First-principles data

We ran r²SCAN on HSE06 geometries on the C–vacancy complex (C_Si–V_Si) in beta-Si3N4 (charge 0, spin 1, about C1 symmetry, nucleus: N with 2 Si at 1.70 to 1.72 Å, with the most spin) (remark: the ground state is unsure) and found that its quadrupole coupling eQVzz/h of ¹⁴N is 3.75 MHz and its net spin on the atom (in its Voronoi cell) is 0.698 electrons.